{"compound": "underdense amorphous InGaZnO4 of density 4.75 g/cm³", "system": "In atom (neighbours O at 2.07, 2.10, 2.17, 2.17 and 2.41 Å; nearest metal Zn at 3.06 Å; 2.32 Å from the defect) at an O vacancy (charge +2; the missing O was bonded to 2 In and 1 Ga; nearest metals Ga at 2.1 Å, In at 2.3 Å, In at 3.2 Å, In at 3.2 Å and Zn at 4.0 Å)", "method": "LAK on r2SCAN geometries", "remark": "such values missed their lab check, which had only other elements; a learned potential made the glass; includes a lasting rearrangement of the glass", "quadrupole coupling constant C_Q of ¹¹⁵In [MHz]": 254, "quadrupolar asymmetry parameter η_Q": 0.43}
{"compound": "reaction Mo((CH3)3CN)2Cl2* → Mo((CH3)3CN)Cl2* + (CH3)3CN* on Mo(110) precovered with 9.1 CO per nm²", "system": "surface cell area 1.75 nm²", "method": "optB88-vdW//rev-vdW-DF2", "remark": "the same calculation in rev-vdW-DF2 missed its lab check on clean surfaces' barriers; the barrier may be far too high, as the path may not begin at the reactant's lowest pose; the surface itself rearranges; the layer rearranges into a higher form than its reference, and a lower one may exist; any barrier to entering the layer is left out; only an estimate, as no saddle converged", "apparent activation energy relative to the gas-phase reactant [eV]": -0.94}
{"compound": "zb ZnO with 2.08% anion substitution by Se", "system": "σ = 0, Zn48O47Se supercell", "method": "r²SCAN", "remark": "not checked against measurements", "E − E_wz [meV per formula unit]": 16.1}
{"compound": "dissociation of adsorbed CCCH2CH2CHO into adsorbed CCCH2CH2CO and H on Ir(100)", "method": "harmonic transition-state theory on r2SCAN+rVV10//rev-vdW-DF2", "remark": "the same calculation in rev-vdW-DF2 missed its lab check on barriers", "log10 of the rate constant of the forward reaction in s⁻¹ at 200 °C": 13.0, "log10 of the rate constant of the forward reaction in s⁻¹ at 300 °C": 13.1, "log10 of the rate constant of the forward reaction in s⁻¹ at 400 °C": 13.1, "log10(k_rev/s⁻¹) at 300 °C, per site at unit coverages": 5.1}
{"compound": "amorphous MgSiO3 network", "system": "reaction Mg-O + HCl → Mg-Cl + H-O of one molecule with one Mg-O bond, one representative 2.35 Å Mg–O bond, attacked Mg bonded to 6 O, leaving O bonded to 1 Si and 3 Mg at 79°, 113° and 126° to the bond, product state", "method": "r2SCAN+rVV10", "remark": "a learned potential made the glass; other bonds change too; the molecule splits at another bond first", "distance of the departing oxygen atom from the attacked magnesium atom [angstrom]": 3.24, "r(Mg_attacked–Cl_molecule) [angstrom]": 2.53, "Cl(molecule)–H(transferred) distance [angstrom]": 2.67, "O(leaving)–H(transferred) distance [angstrom]": 0.97}
{"compound": "Ga substituting for Si near the Si3N4/Al0.25Ga0.75N interfaces on both polar faces", "system": "3.7 Å into the amorphous Si3N4 from interface 2, the N face, (000-1), of Al0.25Ga0.75N against Si3N4, at a site bonded to 4 N", "method": "r²SCAN", "remark": "one site in one model; shallow levels aren't counted", "stable charge state q for E_F anywhere in the Al0.25Ga0.75N band gap [e]": -1}
{"compound": "HfZrO4", "space_group": "No. 4", "system": "rhodium substituting for hafnium (Rh_Hf), alloy with an ordered atomic arrangement", "method": "r2SCAN with HSE06 band edges", "remark": "less sure for a partly filled d or f shell; the host's gap may be too narrow", "double acceptor level (-1/-2) above E_v [eV]": 3.64, "double acceptor level (-1/-2) below E_c [eV]": 2.07, "triple acceptor level (-2/-3) above E_v [eV]": 4.05, "triple acceptor level (-2/-3) below E_c [eV]": 1.66}
{"compound": "m-HfO2", "system": "magnesium-lithium pair (Mg_Hf–Li_i), charge 0, spin 1/2, about C1 symmetry, nucleus: Li with 5 O at 1.85 to 2.18 Å, 1 Mg at 2.35 Å and 2 Hf at 2.74 to 2.78 Å, part of the defect, 2.18 Å from the atom with the most spin", "method": "DD-PBE0 on HSE06 geometries", "remark": "this charge is never the stable one", "⁷Li isotropic hyperfine coupling constant [MHz]": -3.48, "lithium-7 axial hyperfine parameter (A∥ − a_iso)/2 [MHz]": 2.51, "⁷Li quadrupole coupling constant (QCC) [MHz]": 0.12, "N↑ − N↓ in the atom's Voronoi cell [electrons]": 0.001}
{"compound": "unmodified RuAl (110) surface", "system": "ordered monolayer of the thiol C6H6S (R-SH → RS* + ½ H2, R = phenyl), molecules packed at 3.19 per nm², 2 to a cell", "method": "r2SCAN+rVV10 on rev-vdW-DF2 geometries", "remark": "this kind of calculation missed its lab check; r2SCAN+rVV10's magnetism here may be an artefact; such changes were mostly too negative; a ring has leant over, and binds through its carbons", "ΔΦ [eV]": -1.30}
{"compound": "bare Al(111) surface", "system": "N atom (bonded to 2 C and Hf, and to Al of the surface) of intact adsorbed HfCp(NMe2)3, areal coverage of 0.91 per square nanometer", "method": "r2SCAN on r2SCAN+rVV10 geometries", "ground-state Bader charge of N [e]": -1.43}
{"compound": "HfN", "space_group": "No. 225", "system": "vacancy-mediated niobium diffusion, Hf-substitutional, in a pair with V_Hf, rich limits at Δμ_i = 0 or zero vacancy formation energy, whichever is reached first, without other compounds", "method": "r²SCAN", "remark": "this method missed its lab check; diffusion in real samples may be far faster", "activation energy of diffusion with equilibrium vacancies, Hf-rich [eV]": 5.42, "activation energy of diffusion with equilibrium vacancies, N-rich [eV]": 4.53}
{"compound": "amorphous GeSe network", "system": "reaction Ge-Se + H2O → Ge-OH + H-Se of one molecule with one Ge-Se bond, single representative bond, d(Ge–Se) = 2.37 Å, ∠Ge–Se–Ge = 107°, attacked Ge bonded to 2 Se + 2 Ge, leaving Se to 2 Ge", "method": "r2SCAN+rVV10", "remark": "barely checked against measurements; a learned potential made the glass; probably about 0.2 eV too low, to judge by coupled cluster on molecules; the highest of 2 saddles", "E(TS) − E(free molecule) − E(empty glass) [eV]": 1.47}